Ti4WAl2C3 (space group R3m), neutral W on the Al site (W(Al)) (next to 6 Al and 6 Ti), relative to the pure elements, supercell of 40 atoms | SevenNet-l3i5 (machine-learned potential) | formation energy 1.84 eV
Cs2AgPbCl6 (space group I4/m), neutral Ag on the Pb site (Ag(Pb)), relative to the pure elements, supercell of 40 atoms | r²SCAN+rVV10 (remark: doubtful) | formation energy 2.48 eV